Simulation summary

crystal & case & method & remark & result \\
\hline
a-InGaZnO$_{4}$ cooled at a rate of 270 × 10¹² K/s & In atom (bonded to 5 O at 2.02 to 2.24 Å), undefected host, quenched structure no. 2 & r²SCAN & such values missed their lab check, which had only other elements; a learned potential made the glass & C_Q (e²qQ/h) of ¹¹⁵In 138 MHz; electric-field-gradient (EFG) asymmetry η 0.47 \\
amorphous indium gallium zinc oxide with an atomic ratio of In:Ga:Zn = 3:1:2 & In atom (bonded to 5 O; 3.73 Å from the defect) at an O vacancy (charge +2; the missing O was bonded to 3 In and 1 Ga; nearest metals Ga at 2.2 Å, In at 2.3 Å, In at 2.4 Å, In at 2.5 Å and Zn at 3.2 Å) & LAK on r2SCAN geometries & such values missed their lab check, which had only other elements; a learned potential made the glass & C_Q (e²qQ/h) of ¹¹⁵In 216 MHz \\
amorphous In-Ga-Zn oxide (In:Ga:Zn = 4:1:1) & In atom (neighbours O at 2.05, 2.07, 2.17, 2.23 and 2.29 Å; nearest metal Zn at 3.08 Å; 2.73 Å from the defect) at interstitial H (charge +1; as a hydroxyl; nearest metals Zn at 2.4 Å, In at 2.5 Å, In at 2.6 Å, In at 2.7 Å and In at 2.7 Å) & r²SCAN & such values missed their lab check, which had only other elements; a learned potential made the glass & C_Q (e²qQ/h) of ¹¹⁵In 321 MHz; electric-field-gradient (EFG) asymmetry η 0.87 \\
amorphous In-Zn oxide (In:Zn = 1:1) & In atom (bonded to 5 O at 2.02 to 2.18 Å), defect-free, quenched sample 1 & LAK on r2SCAN geometries & such values missed their lab check, which had only other elements; a learned potential made the glass & C_Q (e²qQ/h) of ¹¹⁵In 145 MHz \\
amorphous indium gallium zinc oxide with an atomic ratio of In:Ga:Zn = 2:1:1 & In atom (bonded to 4 O at 2.01 to 2.13 Å), undefected host, quenched structure no. 1 & r2SCAN with semicore states & such values missed their lab check, which had only other elements; a learned potential made the glass & C_Q (e²qQ/h) of ¹¹⁵In 225 MHz \\
amorphous In2O3 & In atom (bonded to 5 O; 3.78 Å from the defect) at an O vacancy holding two H (charge 0; as two H on metals; the missing O was bonded to 4 In; nearest metals In at 1.8 Å, In at 2.4 Å, In at 2.5 Å, In at 3.1 Å and In at 3.7 Å) & LAK on r2SCAN geometries & such values missed their lab check, which had only other elements; a learned potential made the glass; the sign means little, as η is near 1 & C_Q (e²qQ/h) of ¹¹⁵In -125 MHz \\